According to MACE-MPA-0 (machine-learned potential), Zr5Mo (P4/mmm) has a B_0 of 99 GPa.
According to PET-MAD-S 1.6 (machine-learned potential), tetragonal K2LiAgSe2 (P-4m2, #115) has a B_0 of 27 GPa.
At the DFT-r2SCAN level, monoclinic La8P4SeS2 (C2/m, #12) shows a B_0 of 69 GPa.
According to MACE-MPA-0 (machine-learned potential), tetragonal Ta2WMn (P4/mmm, #123) has a B_0 of 292 GPa.
According to SevenNet-0 (machine-learned potential), orthorhombic BaTeI (Immm, #71) has a B_0 of 17 GPa.
At the DFT-r2SCAN level, rhombohedral LiFeHf2O6 (R3, #146) shows a B_0 of 146 GPa.
At the DFT-PBEsol level, trigonal ScAgSe2 (P-3m1, #164) shows a B_0 of 76 GPa.
According to DFT-PBEsol, monoclinic Au3InAl (P2_1/m, #11) has a B_0 of 106 GPa.
According to MEAM (force field), monoclinic CrFeCo2 (C2/m, #12) has a B_0 of 204 GPa.
According to rVV10, monoclinic ScTaO4 (P2/m, #10) has a B_0 of 69 GPa.
At the EAM (force field) level, Fe7Co (Fmmm) shows a B_0 of 113 GPa.
At the DFT-PBEsol level, Cu2InAlS4 (I-42m) shows a B_0 of 84 GPa.
According to optB88-vdW, tetragonal LiLuS2 (I4_1/amd, #141) has a B_0 of 61 GPa.
At the DFT-PBEsol level, tetragonal Y2PtAl (P4/mmm, #123) shows a B_0 of 87 GPa.
According to DFT-PBEsol, BaRuP (P4/nmm) has a B_0 of 37 GPa.
At the DFT-PBEsol level, orthorhombic Ca2GeO4 (Fddd, #70) shows a B_0 of 98 GPa.
According to DFT-PBEsol, YNi2Al2 (I4/mmm) has a B_0 of 119 GPa.
According to DFT-PBEsol, tetragonal Tl2CdGeSe4 (I-42m, #121) has a B_0 of 30 GPa.
At the PET-MAD-S 1.6 (machine-learned potential) level, Pt8Pd (I4/mmm) shows a B_0 of 210 GPa.
At the DFT-PBEsol level, orthorhombic YSc3O6 (Pmn2_1, #31) shows a B_0 of 149 GPa.
At the PET-OMAD-S+D3(BJ) (machine-learned potential) level, rhombohedral LuH2Br (R-3m, #166) shows a B_0 of 56 GPa.
According to SevenNet-l3i5 (machine-learned potential), orthorhombic Mn8Ga3Ge (Amm2, #38) has a B_0 of 166 GPa.
According to MACE-MPA-0 (machine-learned potential), BaAu2GaSi (P4/nmm) has a B_0 of 68 GPa.
At the MACE-MPA-0 (machine-learned potential) level, Sr5CaHfO8 (Immm) shows a B_0 of 84 GPa.